DFT results

Crystal & Space group & Theory & Result \\
\hline
Al$_3$Co$_2$Fe & P4/mmm & r2SCAN & distance between the nearest cobalt and aluminum atoms 2.45 Å; distance between the nearest iron and aluminum atoms 2.55 Å \\
Au$_3$Lu & Pmmn & r2SCAN & color coordinate L* 82; CIELAB red-green coordinate a* 0.00; colour coordinate b* 12; CIELAB chroma C* 12 \\
Zr$_2$Hf$_2$N$_3$ & C2/m & r2SCAN & real part of the dielectric function at 633 nm -3.7; imaginary part of the dielectric function at 633 nm 24 \\
In$_8$RhSc$_2$ & P4/mmm & r2SCAN & distance between the nearest rhodium and indium atoms 2.72 Å; closest In–In contact distance 3.01 Å; distance between the nearest scandium and indium atoms 3.15 Å \\
Hf$_3$B$_2$Bi & P6$_3$/mmc & r2SCAN & optical absorption per unit volume of a small spherical particle in water between 400 and 700 nm 17 μm²/μm³; optical absorption per unit volume of a small spherical particle in water between 700 and 1350 nm 4.0 μm²/μm³ \\
In$_4$RhMg$_3$ & I4/mmm & r2SCAN & mean Bader charge on magnesium atoms 1.49 e; mean Bader charge on rhodium atoms -1.12 e; mean Bader charge on indium atoms -0.84 e \\
VNbO$_4$ & C2 & HSE06 & maximum absolute site-projected moment within V spheres 1.54 μB \\
EuC$_6$ & P6$_3$/mmc & r2SCAN & logarithmic volume derivative of the magnetic moment 0.27; inverse volume compressibility 110 GPa \\
Ba2Zn2Sb2O & P63/mmc & r²SCAN+rVV10 & DOS effective mass m$_d$* of the conduction band 0.90 m_e; effective density of states for electrons at T = 300 K 2.1e+19 cm⁻³; energy separation between the two lowest conduction bands 0.06 eV; hole effective mass 0.33 m_e; valence-band density-of-states effective mass 0.58 m_e; N$_v$ at 300 K 1.1e+19 cm⁻³ \\
Bi$_3$Pd$_{12}$Ti & P4/mmm & r2SCAN & reflectance (λ = 450 nm) 62 %; reflectance (λ = 550 nm) 65 %; reflectance (λ = 633 nm) 63 %; reflectance (λ = 650 nm) 62 % \\
CH3O3PSn & P21/c & r²SCAN+rVV10 & electric field gradient V$_{zz}$ at Sn -26.9 ×10²¹ V/m²; (V$_{xx}$ − V$_{yy}$)/V$_{zz}$ at the Sn site 0.16; electric field gradient V$_{zz}$ at C -0.21 ×10²¹ V/m²; (V$_{xx}$ − V$_{yy}$)/V$_{zz}$ at the C site 0.81; electric field gradient V$_{zz}$ at P -2.90 ×10²¹ V/m²; (V$_{xx}$ − V$_{yy}$)/V$_{zz}$ at the P site 0.12 \\
Pd$_4$Zr$_3$ & R$\bar{3}$ & r2SCAN & interband imaginary permittivity ε″ at 0.5 eV 84; interband imaginary permittivity ε″ at 0.75 eV 56; interband imaginary permittivity ε″ at 1 eV 39; interband imaginary permittivity ε″ at 1.25 eV 29; interband imaginary permittivity ε″ at 1.5 eV 23; interband imaginary permittivity ε″ at 2 eV 14 \\
HfMo3Mn8 & P3m1 & r2SCAN & incompressibility 119 GPa \\
Cu2Zn6Al & C2/m & r2SCAN & interband imaginary permittivity ε″ at 0.5 eV 75; interband imaginary permittivity ε″ at 0.75 eV 37; interband imaginary permittivity ε″ at 1 eV 27; interband imaginary permittivity ε″ at 1.25 eV 21; interband imaginary permittivity ε″ at 1.5 eV 25; interband imaginary permittivity ε″ at 2 eV 25 \\
Pd6AuBi2 & C2/m & r2SCAN & optical absorption per unit volume of a small spherical particle in water between 400 and 700 nm 16 μm²/μm³; optical absorption per unit volume of a small spherical particle in water between 700 and 1350 nm 5.1 μm²/μm³ \\
CsAtCl$_2$ & R$\bar{3}$m & HSE06 & calculated VBM–CBM gap 3.01 eV \\
Pu$_3$HgTl$_2$O$_{12}$ & P$\bar{1}$ & r²SCAN+U & Tl 6s orbital occupancy per atom 1.8; occupied Tl 6s band center relative to the valence band maximum -2.59 eV; Tl 6p orbital occupancy per atom 0.4; occupied Tl 6p band center relative to the valence band maximum -2.38 eV; Hg 5d orbital occupancy per atom 9.7; occupied Hg 5d band center relative to the valence band maximum -5.10 eV \\
Rb2Zr3OF12 & R-3m & r2SCAN & Rb 4p orbital occupancy per atom 6.0; occupied Rb 4p band center relative to the valence band maximum -6.70 eV; Zr 4d orbital occupancy per atom 1.5; occupied Zr 4d band center relative to the valence band maximum -3.12 eV; O 2p orbital occupancy per atom 4.9; occupied O 2p band center relative to the valence band maximum -0.89 eV \\
VCu$_3$Te$_2$Se$_2$ & Cmm2 & r²SCAN with spin–orbit coupling & valence-band spin splitting 7 meV; valence-band spin-splitting constant 0.22 eV Å; conduction-band spin splitting Δ$_c$ 0.00 meV \\
Fe$_2$NbHf & P4/mmm & r2SCAN & Hf 5d orbital occupancy per atom 3.2; centroid of the occupied Hf 5d PDOS (E$_F$ = 0) -2.45 eV; Nb 4d orbital occupancy per atom 4.3; centroid of the occupied Nb 4d PDOS (E$_F$ = 0) -2.67 eV; Fe 3d orbital occupancy per atom 6.9; centroid of the occupied Fe 3d PDOS (E$_F$ = 0) -1.99 eV \\
RbKNa2I4 & P2/m & r²SCAN+rVV10 & electric field gradient V$_{zz}$ at Rb -1.60 ×10²¹ V/m²; (V$_{xx}$ − V$_{yy}$)/V$_{zz}$ at the Rb site 0.28; magnitude of the Rb quadrupole coupling constant 5.17 MHz; highest Rb NQR frequency 2.62 MHz; electric field gradient V$_{zz}$ at K -0.65 ×10²¹ V/m²; (V$_{xx}$ − V$_{yy}$)/V$_{zz}$ at the K site 0.21 \\
Ca6AuN3Br2 & P-3m1 & HSE06 & calculated VBM–CBM gap 1.60 eV \\
Ga$_6$RuY$_2$ & P$\bar{3}$m1 & r2SCAN & electric field gradient V$_{zz}$ at Ga -6.05 ×10²¹ V/m²; (V$_{xx}$ − V$_{yy}$)/V$_{zz}$ at the Ga site 0.38; magnitude of the Ga quadrupole coupling constant 25.0 MHz; highest Ga NQR frequency 12.8 MHz \\
C8H22I6N2Pb & P21/c & HSE06 & calculated lowest direct bandgap 2.80 eV; calculated fundamental gap including spin–orbit effects 2.04 eV; calculated E$_g$^dir (with SOC) 2.04 eV \\